{"compound": "cesium praseodymium cadmium telluride CsPrCdTe3", "space_group": "Cmcm, #63", "method": "r2SCAN+rVV10", "B/G": 1.62, "longitudinal sound velocity vL [km s⁻¹]": 2.59, "S-wave velocity VS [km s⁻¹]": 1.51, "Debye sound velocity vD [km s⁻¹]": 1.68, "Debye temperature (ΘD) [K]": 147, "minimum lattice thermal conductivity κ_min [W/m-K]": 0.27}
{"compound": "Mn2GeO4", "space_group": "Pbam", "lab value": "Mn2GeO4 (phase not stated): longitudinal speed of sound 7.2 km/s (polycrystal, complex structure, not olivine, bulk density 5.03 g/cm3), transverse speed of sound 3.68 km/s (polycrystal, complex structure, not olivine, bulk density 5.03 g/cm3)", "method": "r2SCAN+U", "B/G": 2.49, "longitudinal sound velocity vL [km s⁻¹]": 7.04, "S-wave velocity VS [km s⁻¹]": 3.60, "Debye sound velocity vD [km s⁻¹]": 4.03, "Debye temperature (ΘD) [K]": 552, "minimum lattice thermal conductivity κ_min [W/m-K]": 1.7}
{"compound": "Ti-Ni-Pt compound Ti3NiPt2", "space_group": "Cmmm, #65", "method": "r2SCAN meta-GGA", "remark": "metallic, and in good metals electrons carry most of the heat", "B/G": 2.37, "longitudinal sound velocity vL [km s⁻¹]": 5.20, "S-wave velocity VS [km s⁻¹]": 2.70, "Debye sound velocity vD [km s⁻¹]": 3.03, "Debye temperature (ΘD) [K]": 368, "minimum lattice thermal conductivity κ_min [W/m-K]": 0.98}
{"compound": "GeSb4Se4", "space_group": "P-3m1, #164", "method": "r2SCAN+rVV10", "B/G": 1.60, "longitudinal sound velocity vL [km s⁻¹]": 3.31, "S-wave velocity VS [km s⁻¹]": 1.93, "Debye sound velocity vD [km s⁻¹]": 2.14, "Debye temperature (ΘD) [K]": 212, "minimum lattice thermal conductivity κ_min [W/m-K]": 0.44}
{"compound": "potassium lithium manganese oxide KLiMnO2", "space_group": "C2/m, #12", "method": "r2SCAN+U", "B/G": 2.18, "longitudinal sound velocity vL [km s⁻¹]": 5.44, "S-wave velocity VS [km s⁻¹]": 2.90, "Debye sound velocity vD [km s⁻¹]": 3.24, "Debye temperature (ΘD) [K]": 406, "minimum lattice thermal conductivity κ_min [W/m-K]": 1.1}
{"compound": "Cu3SiTe4", "space_group": "I-42m, #121", "method": "r2SCAN+rVV10", "remark": "metallic, and in good metals electrons carry most of the heat", "B/G": 2.90, "longitudinal sound velocity vL [km s⁻¹]": 3.94, "S-wave velocity VS [km s⁻¹]": 1.92, "Debye sound velocity vD [km s⁻¹]": 2.15, "Debye temperature (ΘD) [K]": 218, "minimum lattice thermal conductivity κ_min [W/m-K]": 0.50}
{"compound": "Rh-Pt-Cu compound RhPt4Cu3", "space_group": "I4/mmm, #139", "method": "r2SCAN meta-GGA", "remark": "metallic, and in good metals electrons carry most of the heat", "B/G": 2.84, "longitudinal sound velocity vL [km s⁻¹]": 4.57, "S-wave velocity VS [km s⁻¹]": 2.23, "Debye sound velocity vD [km s⁻¹]": 2.51, "Debye temperature (ΘD) [K]": 312, "minimum lattice thermal conductivity κ_min [W/m-K]": 0.88}
{"compound": "YPdSi2", "space_group": "Pnma", "method": "r2SCAN meta-GGA", "remark": "metallic, and in good metals electrons carry most of the heat", "B/G": 1.79, "longitudinal sound velocity vL [km s⁻¹]": 6.01, "S-wave velocity VS [km s⁻¹]": 3.40, "Debye sound velocity vD [km s⁻¹]": 3.78, "Debye temperature (ΘD) [K]": 432, "minimum lattice thermal conductivity κ_min [W/m-K]": 1.1}
{"compound": "NaTbS2", "space_group": "R-3m", "method": "r2SCAN meta-GGA", "B/G": 1.48, "longitudinal sound velocity vL [km s⁻¹]": 4.57, "S-wave velocity VS [km s⁻¹]": 2.72, "Debye sound velocity vD [km s⁻¹]": 3.02, "Debye temperature (ΘD) [K]": 316, "minimum lattice thermal conductivity κ_min [W/m-K]": 0.69}
{"compound": "Mg-Mn-Zn compound MgMnZn4", "space_group": "F-43m, #216", "method": "r2SCAN meta-GGA", "remark": "metallic, and in good metals electrons carry most of the heat", "B/G": 1.31, "longitudinal sound velocity vL [km s⁻¹]": 5.23, "S-wave velocity VS [km s⁻¹]": 3.21, "Debye sound velocity vD [km s⁻¹]": 3.55, "Debye temperature (ΘD) [K]": 427, "minimum lattice thermal conductivity κ_min [W/m-K]": 1.1}
{"compound": "MgAg14Sn", "space_group": "P4/mmm", "method": "r2SCAN meta-GGA", "remark": "metallic, and in good metals electrons carry most of the heat", "B/G": 3.48, "longitudinal sound velocity vL [km s⁻¹]": 3.71, "S-wave velocity VS [km s⁻¹]": 1.69, "Debye sound velocity vD [km s⁻¹]": 1.90, "Debye temperature (ΘD) [K]": 217, "minimum lattice thermal conductivity κ_min [W/m-K]": 0.58}
{"compound": "ordered Hf0.75Ti0.25P", "space_group": "P3m1, #156", "method": "r2SCAN meta-GGA", "remark": "metallic, and in good metals electrons carry most of the heat", "B/G": 1.61, "longitudinal sound velocity vL [km s⁻¹]": 5.67, "S-wave velocity VS [km s⁻¹]": 3.30, "Debye sound velocity vD [km s⁻¹]": 3.66, "Debye temperature (ΘD) [K]": 421, "minimum lattice thermal conductivity κ_min [W/m-K]": 1.0}